First-principles data

compound  case  functional  remark  log10 of the site-normalized net reaction rate in s⁻¹ at 150 °C, with competing channels neglected  log10 of the site-normalized net reaction rate in s⁻¹ at 250 °C, with competing channels neglected  log10 of the site-normalized net reaction rate in s⁻¹ at 350 °C, with competing channels neglected  log10 of the site-normalized net reaction rate in s⁻¹ at 450 °C, with competing channels neglected
methylated amorphous SiO2 (a model of SiOCH), with 2.8 Si-CH3 and 1.4 OH per nm²  reaction OH* + benzotriazole → C6H4N3* + H2O, 1.45 nm² cell, gas at 10 Pa  transition-state theory on r2SCAN+rVV10  this method missed its lab check on sticking probabilities; one patch of a glass that a learned potential made; the slab may have a lower form  -7.4  -6.4  -5.6  -5.1